DFT results

Formula, System, Method, Remark, Transition level above valence band of 4H-SiC (+2/+1) [eV], Transition level above valence band of 4H-SiC (+1/0) [eV]
O on C's site near the interface of nitrided SiO2 on the polar faces of 4H-SiC, "d = 6.8 Å into 4H-SiC, interface 1, 4H-SiC (0001) (Si face)/nitrided SiO2", HSE, one site in one model; this method missed its lab check, 1.97, 2.24